Compound	Case	Method	Remark	Result
OH-terminated amorphous HfO$_{2}$ (6.7 OH nm⁻²)	reaction [C4H9S]* + ZrCp(NMe2)3 → NMe2* + [C4H9S]Zr(C5H5)(NMe2)2 (ZrCp(NMe2)3 = (cyclopentadienyl)tris(dimethylamido)zirconium) at a full inhibitor layer of butanethiol (bound by BuSH + OH* → C4H9S* + H2O; 3.3 per nm²), surface cell area 1.19 nm², p = 10 Pa	transition-state theory on optB88-vdW//r²SCAN+rVV10	not checked against measurements; from a constrained structure, not a true saddle; one patch of a glass that a learned potential made; with estimated vibrations	log10(r$_{net}$ / s⁻¹) per site at 150 °C, competing reactions neglected -9.6; log10(r$_{net}$ / s⁻¹) per site at 250 °C, competing reactions neglected -8.8; log10(r$_{net}$ / s⁻¹) per site at 350 °C, competing reactions neglected -8.3
OH-terminated amorphous SiO$_{2}$ (4.1 OH nm⁻²)	reaction O-[C3H9Si]* + Cu(dmap)2 → O-Cu(dmap)* + [C3H9Si]dmap (Cu(dmap)2 = bis(1-dimethylamino-2-propoxo)copper) at a full inhibitor layer of (dimethylamino)trimethylsilane (bound by SiMe3(NMe2) + H* → SiC3H9* + C2H7N; 2.8 per nm²), slab cell with a surface area of 1.45 nm²	rev-vdW-DF2//r²SCAN+rVV10	not checked against measurements; an unconfirmed saddle; one patch of a glass that a learned potential made; the slab has a lower form	transition-state energy relative to the separated reactants 1.90 eV
clean TiN(100)	reaction MoO2Cl2 → MoO2Cl* + Cl* at a full inhibitor layer of 1,3-diisopropylimidazol-2-ylidene (bound by IiPr → C9H15N2* + ½ H2; 1.7 per nm²), surface cell area 1.78 nm², p = 10 Pa	transition-state theory on optB88-vdW//r²SCAN+rVV10	not checked against measurements; from a constrained structure, not a true saddle; its electronic state is in doubt; with estimated vibrations	Arrhenius activation energy referenced to the adsorbed state at 400 °C 0.76 eV; log10 k$_{fwd}$ (k$_{fwd}$ in s⁻¹, adsorbed reactant) at 400 °C 7.5; log10 k$_{r}$ (reverse reaction, k$_{r}$ in s⁻¹) at 400 °C 10.1; log10(forward TOF / s⁻¹) at 400 °C, without the back reaction 4.2
clean W(110)	H2O adsorbed on a full inhibitor layer of octylphosphonic acid (bound by OctPO3H2 → PC8H18O3* + ½ H2; 5.4 per nm²), slab cell with a surface area of 1.48 nm²	r²SCAN+rVV10	-	change in surface dipole moment per simulation cell upon adsorption (positive when its positive end faces outward) -0.02 e Å; work function change upon adsorption 0.02 eV; adsorption-energy ZPE correction 0.12 eV; harmonic ΔS of adsorption at 250 °C and 1 bar -176 J/(mol K)